DFT results

compound	space group	theory	ΔEf [eV/atom]	lab value
Rb₂K₅BH₄	I4̄m2	PBEsol	-0.2	-
MoTcCoP₄	Cm	r2SCAN	-0.5	-
LuVOs	Imma	r2SCAN	-0.3	-
MgB₂O₄	P2₁	r2SCAN	-2.7	-
PbBrCl₃	P1̄	r2SCAN+rVV10	-0.9	-
Ba3SbF4	P4/mmm	r2SCAN+rVV10	-3.4	-
L21 ScCu₂Al	-	r2SCAN	-0.4	-
LiCePd₂P₂	P3̄m1	r2SCAN	-1.0	-
PdBiSb	I4/mmm	LDA	-0.2	-
K₃ReO₂(CN)₄	P1̄	r2SCAN+rVV10	-0.6	-
Y₃Th₂CoC₂	Pmmm	r2SCAN	-0.2	-
LiTmSn2	P4/mmm	r2SCAN	-0.5	-
TaVO₅	Cc	r2SCAN	-2.8	-
PdAs₂	C2/c	r2SCAN+rVV10	-0.3	-
Ca₂BeTiO₅	Imma	r2SCAN	-3.2	-
RbSbF₆	R3̄	r2SCAN	-2.8	-
BaGa₂Cl₄	P4/mmm	r2SCAN+D3	-1.6	-
Cs4PbF6	R-3c	PBEsol	-2.6	-
Be(CN)2	P42nm	optB86b-vdW	-0.1	-
RuPtBe₂	Fm3̄m	PBEsol	-0.5	-
CaZnSi	F4̄3m	HSE06	-0.3	-
KSbTe2	R-3m	r2SCAN+rVV10	-0.6	-
CaLa₂B₁₀O₁₉	C2	r2SCAN	-2.9	-
LaAsTe	P2₁/m	r2SCAN+D4	-1.5	-
Be₂Os(CN)₆	P3̄m1	r2SCAN+rVV10	-0.1	-
RbAu4HgP2	I4/mmm	r2SCAN	-0.1	-
ScBe	Pm-3m	r2SCAN	-0.1	-
HgCd(SCN)₄	I222	r2SCAN	0.2	-
LiBaH₃	Pm3̄m	r2SCAN	-0.6	-
Ba₃ReN₄I	I4/mcm	r2SCAN	-0.9	-
PtTe	R3̄m	vdW-DF-cx	-0.3	-
TaOCl₂	C2/m	r2SCAN	-2.1	TaOCl2 (phase not stated): formation enthalpy = -188 kcal/mol